Simulation summary

Ta2WMo2 (Fmm2) by optB88-vdW (remark: doubtful: it includes the strain energy of another functional's geometry) → energy of formation -0.09 eV/atom